Within DD-PBE0 on HSE06 geometries, a vacancy of O next to a vacancy of O in alpha-Al2O3 (space group R-3c) (charge +1, spin 1/2, about Ci symmetry, nucleus: Al with 5 O at 1.80 to 1.97 Å, 2.92 Å from the atom with the most spin, mean of 2 alike) is found to have an e²qQ/h of ²⁷Al of 5.18 MHz and a N↑ − N↓ in the atom's Voronoi cell of 0.080 electrons. A native N interstitial in wurtzite AlN (charge +1, spin 1, about Cs symmetry, nucleus: Al with 4 N at 1.90 to 1.91 Å, 2.77 Å from the atom with the most spin) was studied in PBEsol on HSE06 geometries, where its e²qQ/h of ²⁷Al equals 1.10 MHz and its N↑ − N↓ in the atom's Voronoi cell equals 0.005 electrons.